ordered ZrVSi0.5Ge0.5 (I4mm, No. 107) | PBEsol | formation energy from the elements -0.76 eV per atom